First-principles data

AlMe3 adsorbed on amorphous SiO2 with 4.1 OH per nm² (molecular adsorption, coverage 0.69 nm⁻²) was studied in rev-vdW-DF2//r²SCAN+rVV10 (remark: the same calculation in r2SCAN+rVV10 missed its lab check; one small patch, and a learned potential made the glass; counts from the monomer, though the vapour can be largely dimers; the surface is metastable, as it has a lower form; at best metastable, as a reacted form is lower in r2SCAN+rVV10), where its adsorbate binding energy E$_{b}$ (more negative = stronger binding) equals -0.95 eV.

adsorbed GeH$_{4}$ on unpassivated Si(100) with a p(2×2) buckled-dimer reconstruction (molecular adsorption, coverage 0.85 nm⁻²) was studied in HSE06-D3//r²SCAN+rVV10 (remark: the same calculation in r2SCAN+rVV10 missed its lab check; at best metastable, as a reacted form is lower in r2SCAN+rVV10), where its adsorbate binding energy E$_{b}$ (more negative = stronger binding) equals -0.60 eV.